First-principles data

According to r²SCAN+rVV10, Pt substituting for Ni in Sc2Ni2O7 [Fd-3m] (1 in 8) has a ΔE_sub of 0.90 eV. At the r²SCAN level, Zn at the Ge position (Zn_Ge) (4-fold site) in Ca2Pd4SnGe3 [C222] (1 out of 9) shows a ΔE_sub of -0.21 eV. According to LDA, Al at the Sn position (Al_Sn) in UAu2Sn [R-3m] (1 out of 8) (remark: doubtful: it includes the strain energy of another functional's geometry) has a ΔE_sub of -0.19 eV. At the PBEsol level, Sc at the Nb position (Sc_Nb) (site 1 of 5) in TiNb10 [C2/m] (1 out of 30) shows a ΔE_sub of 0.54 eV. According to rev-vdW-DF2, Sn at the Sc position (Sn_Sc) in ScSCl [Pmmn] (1 out of 8) (remark: doubtful) has a ΔE_sub of 4.79 eV. According to LDA, P at the Te position (P_Te) in CaGeTe2 [R-3m] (1 out of 14) (remark: doubtful: it includes the strain energy of another functional's geometry) has a ΔE_sub of 1.31 eV. According to r²SCAN, Pb substituting for Sb (next to 1 Au, 2 Pd and 1 Sb) in Pd3AuSb8 [R-3] (1 in 16) has a ΔE_sub of 0.31 eV. At the r²SCAN+rVV10 level, P at the Si position (P_Si) (site 1 of 4) in Ge2Si [Pmm2] (1 out of 16) (remark: doubtful) shows a ΔE_sub of 0.54 eV.